Simulation summary

3C-SiC (F-43m) with Sb on 3.7% of the Si sites (1.8×10²¹ cm⁻³), periodic array of neutral dopants, at the undoped r2SCAN lattice, no spin-orbit coupling | LAK on r²SCAN geometries (remark: not checked against measurements) | Fermi energy above the conduction band edge for jellium doping of the pure host to the same electron density: 0.699 eV
bare tungsten(110), reaction Hf(NMe2)4 → C8H23HfN4* + H* (by C-H scission; Hf(NMe2)4 = tetrakis(dimethylamido)hafnium) at a full inhibitor layer of trimethoxy(phenyl)silane (bound by SiPh(OMe)3 → SiC9H13O3* + ½ H2; 1.3 per nm²), 1.48 nm² surface unit cell, gas-phase pressure of 10 Pa | transition-state theory on rev-vdW-DF2//r²SCAN+rVV10 (remark: not checked against measurements; assumes that the H is carried off; other bonds change too; with estimated vibrations) | lg(r_net / s⁻¹) per site, competing pathways excluded, T = 150 °C: -4.8 | lg(r_net / s⁻¹) per site, competing pathways excluded, T = 250 °C: -5.2 | lg(r_net / s⁻¹) per site, competing pathways excluded, T = 350 °C: -5.4
Gd-doped rocksalt Al₀.₆₇Sc₀.₃₃N with 2.08% of the cation sites substituted, no applied stress, one SQS realization with cell contents Al₃₁Sc₁₆GdN₄₈ | r²SCAN+rVV10 | unit-cell volume per cation site: 19.05 Å³
AlF₃ adsorbed on the (110) facet of Al₃Ti with Al as the terminating layer | detailed balance with unit sticking on RPBE//rev-vdW-DF2 (remark: the same calculation in rev-vdW-DF2 missed its lab check on binding energies) | log10 k_des (s⁻¹) at 200 °C: 0.6 | log10 k_des (s⁻¹) at 300 °C: 3.3 | log10 k_des (s⁻¹) at 400 °C: 5.3
P_Ni at the NiAl(110)/α-quartz SiO₂(0001) coincidence interface with O-terminated SiO₂, one impurity atom per 1.74 nm², near-coincidence match of 15:8 surface cells, in-plane rotation 30°, misfit accommodated by straining SiO₂ 2.9% and 0.8% | DFT-r2SCAN (remark: not checked against measurements; an idealized interface, with no sites tried inside the SiO2; the partner has distorted; the fracture surfaces are metastable; the conductor would break within itself first; the bare oxygen-rich face may have a lower form) | ΔEFS of a substitutional solute, bulk NiAl site to NiAl fracture surface (negative if bound): -4.04 eV
the gas-phase dissociative ionization e⁻ + GeF(dmamp) → Ge(dmamp) + F⁺ + 2 e⁻, dmamp: 1-dimethylamino-2-methyl-2-propoxo | r²SCAN-D4//ωB97X-D3(BJ) (remark: not checked against measurements) | Eth (thermochemical, 0 K): 23.22 eV
porous organosilica glass (SiCOH) with Me/Si = 2/3 (simulation cell: Si₂₇C₁₈O₄₅H₅₄), reaction Si-CH3 + H2 → Si-H + CH4 of one molecule with one Si-CH3 bond, one bond chosen for a low TS, 1.84 Å long, coordination 3 O + 1 C at the attacked Si and 3 H + 1 Si at the leaving C, angles to the bond at that C 110°, 111°, 111° | r²SCAN on r²SCAN+rVV10 geometries (remark: the same calculation in r2SCAN+rVV10 missed its lab check on reaction energies; the glass is a bond-switching model) | energy of reaction (referenced to the free gas and pristine glass, with the byproduct desorbed to the gas phase, negative when favorable): -0.19 eV
the gas-phase dissociative electron attachment e⁻ + Sb(SiMe3) → Sb + SiMe3⁻ | PBE0-D3(BJ)//ωB97X-D3(BJ) (remark: not checked against measurements) | Eth (thermochemical, 0 K): 1.63 eV
CO on p(2×2)-O/Ru(0001), 0.25 ML O in hcp hollows, molecularly adsorbed at 0.99 per nm² | vdW-DF2 | shortest C(adsorbate)-Ru(surface) bond length: 1.94 Å
a-HfO₂ with an OH site density of 6.7 sites/nm², reaction O-H* + HfCl4 → O-HfCl3* + HCl at a full inhibitor layer of bis(dimethylamino)dimethylsilane (bound by SiMe2(NMe2)2 + H* → SiC4H12N* + C2H7N; 1.7 per nm²), less one molecule per cell,, 1.19 nm² surface unit cell, gas-phase pressure of 10 Pa | transition-state theory on rev-vdW-DF2//r²SCAN+rVV10 (remark: not checked against measurements; from a constrained structure, not a true saddle; one patch of a glass that a learned potential made; the true top may be higher; with estimated vibrations) | Ea(from adsorbed state, 250 °C) in the Arrhenius rate law: 0.75 eV | log k (base 10, k in s⁻¹) for the surface reaction from the adsorbed state at 250 °C: 5.9 | base-10 logarithm of the reactive sticking coefficient, 250 °C: 0.0
tetragonal vanadium trialuminide (I4/mmm, no. 139), (103) surface, outer planes as cut: V/Al/Al/Al at depths of 0.0/0.6/1.1/1.7 Å, axes: 3.8 × 3.8 × 8.3 Å | r²SCAN+rVV10//rev-vdW-DF2 (remark: not checked against measurements) | specific surface energy (at mid-range chemical potentials): 2.7 J m⁻²
the fcc Ir(001) / 6.8 N atoms per nm² / fcc Ir(001) junction, listed from the bottom up, close-packed rows parallel | DFT-r2SCAN (remark: an idealized interface) | mean Bader charge of the interlayer's N atoms: -0.92 e | nearest-neighbour N–Ir spacing (minimum): 1.93 Å
dissociative electron ionisation of an isolated MoO₂Cl₂(AsH₃) molecule into MoO₂Cl(AsH₃)⁺, atomic chlorine and 2 outgoing electrons | r²SCAN-D4//ωB97X-D3(BJ) (remark: not checked against measurements) | Eth (thermochemical, 0 K): 11.02 eV
rutile TiO2 with 1 Y for Ti and 1 Ta for Ti in 8 formula units, lowest arrangement found, stress-free, space group Cm, the ideal rutile cell's axes a ≤ b | r²SCAN+rVV10 (remark: not checked against measurements) | unit-cell dimension a: 4.690 Å | length of lattice vector b: 4.690 Å | cell length c: 3.037 Å | Vf.u.: 33.38 Å³ | maximum angular distortion of the unit cell from 90°: 1.8 deg
gas-phase reaction Ni(Me-amd)2 → Ni(CH3NCNCH3)(Me-amd) + CH3, Me-amd: N,N'-dimethylacetamidinate | a collision-limit estimate on PBE0-D3(BJ) with Lindemann falloff (remark: not checked against measurements) | log k upper limit (base 10, k in s⁻¹) at 300 °C and 100 Pa N₂: -9.5
one Mo atom on free-standing monolayer 1H-MoS2 with a vacancy of one Mo and all its six S neighbours, where it lands, in a periodic sheet of 74 atoms | HSE06+rVV10 on r²SCAN+rVV10 geometries | HOMO energy referenced to vacuum at the atom-bearing face: -6.04 eV | lowest unoccupied level relative to vacuum on the atom side: -5.31 eV
electron-attachment-induced cleavage of vapor-phase InF₂Cl into neutral InF₂ and the atomic chlorine anion | PBE0-D3(BJ)//ωB97X-D3(BJ) (remark: not checked against measurements) | Eth (thermochemical, 0 K): 0.00 eV
epsilon-ZrH2 (I4/mmm), r2SCAN structure | r²SCAN with spin–orbit coupling + Boltzmann transport with a constant mean free path (remark: the same calculation in r2SCAN missed its lab check) | apparent carrier conc. n_Hall at 295 K (from magnitude of avg. RH): 1.58 ×10²² cm⁻³ | Hall mobility per nm of mean free path at 295 K: 2.00 cm²/(V s)
trigonal silica (P3₁21, no. 152), α-quartz structure, uniaxial tension along [0001], all other stress components relaxed | DFT-r2SCAN | lateral strain ε_lat parallel to [21̄1̄0] at 27.5% axial extension: -6.7 % | lateral strain ε_lat parallel to [21̄1̄0] at 30% axial extension: -7.5 % | lateral strain ε_lat parallel to [21̄1̄0] at 32.5% axial extension: -8.2 % | lateral strain ε_lat parallel to [21̄1̄0] at 35% axial extension: -8.9 % | lateral strain ε_lat parallel to [21̄1̄0] at 37.5% axial extension: -9.5 % | lateral strain ε_lat parallel to [21̄1̄0] at 40% axial extension: -10.1 %
gas-phase DEA channel SiH(OSiH₃) + e⁻ → SiH + SiH₃O⁻ | B2GP-PLYP-D3(BJ)//ωB97X-D3(BJ) (remark: not checked against measurements) | Eth (thermochemical, 0 K): 2.11 eV
OCH(O)NCHO* → NCHO* + HCOO* on Cu(111) | optB88-vdW//rev-vdW-DF2 (remark: not checked against measurements) | ΔE of reaction with adsorbates at infinite separation: -0.51 eV
gaseous NbBr3, name: niobium tribromide | CCSD(T)//ωB97X-D3(BJ) (remark: not checked against measurements) | vertical ionization energy: 7.85 eV | adiabatic ionization energy: 7.72 eV | E(neutral) − E(anion) with both at the neutral equilibrium geometry: 2.02 eV | EA (adiabatic): 2.32 eV | anion vertical detachment energy: 2.53 eV
4H-silicon carbide, B–O defect pair (BC–OC), 4H polytype, charge 0, spin 1/2, on the hexagonal site of C and the quasi-cubic site of C, about Cs symmetry, nucleus: B with 4 Si at 1.89 to 1.96 Å, part of the defect, 3.16 Å from the atom with the most spin | DFT-HSE06 (remark: in a test radical the isotropic part was over 25% off the all-electron value) | a_iso(¹¹B): -1.33 MHz | ¹¹B anisotropic hyperfine constant b (A∥ = a + 2b): 0.67 MHz
sinoite (disilicon dinitride oxide), substitutional B on the Si site (BSi), energetically preferred configuration in each charge state | DFT-HSE06 (remark: the supercell may bias an open shell's anisotropy; not checked against measurements) | rate of change of the formation energy with equibiaxial tensile strain in (001), charge +1, Fermi level at the top of the valence band: 204 meV/% | linear coefficient of E_f(ε) for uniaxial stress in the [100] direction, ε > 0 in tension, charge state +1, εF at the VBM: 90 meV/%
pristine (101) facet of anatase TiO₂, Mo atom (in Cl3MoO; bonded to O and 3 Cl, and to O of the surface) of reacted MoOCl4 (split into Cl3MoO (on O and Ti) and Cl (on Ti)), adsorbate coverage of 0.86 per nm² | PBEsol ΔSCF on r²SCAN+rVV10 geometries (remark: its lab check passed, but had no case like this; its calibration, in a metal, may not carry over; other products may be lower; less sure, as electrons probably drifted into a level that the hole pulls down; functionals disagree widely; less sure for a transition metal in a compound) | Mo 3d5/2 BE (vs. E_vac of the adsorbate-free surface, one-point calibration to experiment): 237.70 eV
Si–O bond-breaking step in the wet etching of SiO₂ (modeled by the Si(OSiH₃)(OH)₂-OSiH₃ cluster) by aqueous HF with H₃PO₄, reactants plus 3 explicit H2O, preformed etchant complex conc. 1 M, associative mechanism | ωB97M-V/SMD//B3LYP-D4 (remark: this method missed its lab check) | Gibbs energy of activation at 25 °C taken as the largest increase from the reactants or any preceding minimum: 60.5 kJ mol⁻¹ | log10 of the pseudo-first-order Eyring rate constant per bond in s⁻¹ at 25 °C and 1 mol/L preassociated etchant: 2.2
a-InGaZnO (In:Ga:Zn = 5:1:6), 90 O atoms, non-defective cell, melt-quench realization 2 | DFT-r2SCAN (remark: not checked against measurements; a learned potential made the glass) | SD over atoms of the O 1s chemical shift (initial state): 0.32 eV | minimum minus mean O 1s binding energy in the initial-state approximation: -0.70 eV | most positive initial-state O 1s chemical shift from the average binding energy of these oxygen atoms: 0.75 eV
cubic Mo₃Al (Pm3̄n, no. 223), (210) surface, outer planes as cut: Mo/Al/Mo/AlMo4 at depths of 0.0/0.6/1.1/1.7 Å | rev-vdW-DF2 (remark: not checked against measurements) | specific surface energy (at mid-range chemical potentials): 3.0 J m⁻² | specific surface energy (Al-poor limit): 3.1 J m⁻² | specific surface energy (Al-rich limit): 3.0 J m⁻²
amorphous gallium-zinc oxide (1:5 Ga:Zn), O atom (bonded to 2 Ga and 1 Zn; 3.82 Å from the defect) at an O vacancy (charge 0; the missing O was bonded to 4 Zn; nearest metals Zn at 1.5 Å, Zn at 1.6 Å, Zn at 2.3 Å, Zn at 2.4 Å and Zn at 3.6 Å) | DFT-r2SCAN (remark: not checked against measurements; a learned potential made the glass; with the core hole its sign may differ) | initial-state O 1s core-level shift (CLS) from the mean O binding energy in the defect-free film: 0.13 eV | initial-state O 1s core-level binding energy shift relative to the same atom in the defect-free structure: -0.09 eV
Pca2₁ Hf₀.₅Zr₀.₅O₂ with 6.25% Y on cation sites, compensated by vacancies on 1.56% of O sites, ε_biax = -3%, (001) film, one Hf₁₅Zr₁₅Y₂O₆₃ SQS, monodomain, axes: 1 long, 3 along P (P = 0 in fluorite) | DFT (LDA) (remark: not checked against measurements; functionals disagree widely) | effective thin-film piezoelectric coefficient d33,f (substrate-clamped, along the surface normal): -1.89 pm/V
the gas-phase reaction InCl2(NEtMe) → InCl2(NHMe) + C2H4 | ωB97M-V | size of the imaginary frequency along the reaction coordinate at the transition state: 1164 1/cm | transition-state C-H bond length (bond being broken): 1.707 Å | transition-state N-C bond length (bond being broken): 1.566 Å | d(N-H) of the forming bond in the transition state: 1.149 Å
β-silicon nitride, interstitial Ta atom (Taᵢ), charge -2, spin 1/2, about C1 symmetry, nucleus: Si with 4 N at 1.80 to 1.95 Å and 1 Ta at 2.46 Å, 2.46 Å from the atom with the most spin | PBEsol on HSE06 geometries (remark: a lower, rearranged state exists) | local spin population from Voronoi analysis: 0.011 electrons